Ru(0001)-(2×2) with 0.25 ML of O in hcp sites, Cl atom (bonded to W; one of 2 alike) of intact adsorbed WOCl4, surface coverage 0.99 nm⁻² by RPBE ΔSCF on r2SCAN+rVV10 geometries (remark: its lab check passed, but had no case like this; at best metastable, as a reacted form is lower) → core-level Cl 2p3/2 binding energy (from the Fermi level, calibrated to one measured line) 198.04 eV